First-principles data

rhombohedral Mg4RhAg2 in #166 was studied in DFT (r2SCAN), where its nearest neighbours (Mg–Ag) equals 2.71 Å and its nearest neighbours (Mg–Rh) equals 2.76 Å.
Within DFT (r2SCAN), hexagonal TlTaSi3O9 in #188 is found to have a nearest neighbours (Si–O) of 1.61 Å, a nearest neighbours (Ta–O) of 1.97 Å and a nearest neighbours (Tl–O) of 2.94 Å.
Within r2SCAN+rVV10, C19H14Cl3N2ORh in P-1 is found to have a nearest neighbours (Rh–Cl) of 2.35 Å.
hexagonal ScIrSi in #189 was studied in DFT (r2SCAN), where its nearest neighbours (Ir–Si) equals 2.50 Å and its nearest neighbours (Sc–Si) equals 2.73 Å.
Within DFT (r2SCAN), monoclinic PuMoN3 in #11 is found to have a nearest neighbours (Mo–N) of 1.80 Å and a nearest neighbours (Pu–N) of 2.29 Å.
cubic Rb2PbMgCl6 in #225 was studied in r2SCAN+rVV10, where its nearest neighbours (Mg–Cl) equals 2.47 Å, its nearest neighbours (Pb–Cl) equals 2.81 Å and its nearest neighbours (Rb–Cl) equals 3.74 Å.
Within DFT (r2SCAN), rhombohedral La2CoZn16 in #160 is found to have a nearest neighbours (Co–Zn) of 2.54 Å, a nearest neighbours (Zn–Zn) of 2.55 Å, a nearest neighbours (La–Co) of 3.13 Å and a nearest neighbours (La–Zn) of 3.17 Å.
Within DFT (r2SCAN), tetragonal WNi14Zn in #123 is found to have a nearest neighbours (Ni–Ni) of 2.46 Å, a nearest neighbours (Ni–Zn) of 2.49 Å and a nearest neighbours (W–Ni) of 2.49 Å.
monoclinic Sr2Ca8Zn in #12 was studied in DFT (r2SCAN), where its nearest neighbours (Ca–Zn) equals 2.99 Å, its nearest neighbours (Ca–Ca) equals 3.67 Å and its nearest neighbours (Sr–Ca) equals 3.85 Å.
Within DFT (r2SCAN), hexagonal CaHf3N4 in #194 is found to have a nearest neighbours (Hf–N) of 2.20 Å and a nearest neighbours (Ca–N) of 2.47 Å.
tetragonal V5Mo4Cr in #123 was studied in DFT (r2SCAN), where its nearest neighbours (V–Cr) equals 2.60 Å and its nearest neighbours (V–Mo) equals 2.64 Å.
Within DFT (r2SCAN), triclinic YFeSn2 in #2 is found to have a nearest neighbours (Fe–Sn) of 2.51 Å and a nearest neighbours (Y–Fe) of 3.04 Å.